First-principles data

Within DFT-HSE06, BiSbNb₂O₈ (space group Cm) is found to have a mean bond length at the Bi site for 7-fold coordination of 2.512 angstrom and a mean bond length at the Sb site for 7-fold coordination of 2.480 angstrom.